DFT results

compound & space group & method & result \\
\hline
nickel aluminum phosphide Ni₈AlP₂ & Immm, No. 71 & r²SCAN & mean Bader basin volume (Ni) 11.2 Å³; mean Bader basin volume (Al) 4.9 Å³; mean Bader basin volume (P) 12.6 Å³ \\
cesium thallium calcium fluoride Cs₄TlCa₃F₁₂ & Im3̄m, No. 229 & r²SCAN & mean Bader charge (Cs) 0.91 e; mean Bader charge (Tl) 1.39 e; mean Bader charge (Ca) 1.67 e; mean Bader charge (F) -0.84 e \\